Computed values

r2SCAN molecular dynamics run on Si(111):Cl (1 Cl per top Si) after Cl → F exchange at 7.8 sites/nm², recoil ejection of F from the surface, 6.741 eV F recoil perpendicular to and away from the surface, outermost site, 1 F–Si surface bond, cell area 1.15 nm², 0 K, one run finished: force pulling the F atom back toward the surface at 6.85 fs = 4.35 eV/Å, force pulling the F atom back toward the surface at 15.34 fs = 3.19 eV/Å, force pulling the F atom back toward the surface at 26.68 fs = 1.81 eV/Å, force pulling the F atom back toward the surface at 39.22 fs = 1.03 eV/Å, force pulling the F atom back toward the surface at 58.15 fs = 0.39 eV/Å